* α-cristobalite SiO2(101) with 4.9 single silanols per nm², Sb atom (in C5H14OSbSeSi; bonded to O and Se, and to O of the surface) of the adsorbed product of the step O-Sb(OEt)2* + Se(SiMe3)2 → O-Sb(OEt)(Se(SiMe3))* + SiMe3(OEt) (earlier: Sb(OEt)3 binds at O-H and loses OEt as EtOH), coverage 0.61 per nm²: HSE06 ΔSCF on r2SCAN+rVV10 geometries (remark: not checked against measurements; the product may have lower forms; less sure, as electrons probably drifted into a level that the hole pulls down) core-level Sb 3d5/2 binding-energy shift (relative to Sb bonded to 3 O in gaseous Sb(OEt)3) -0.04 eV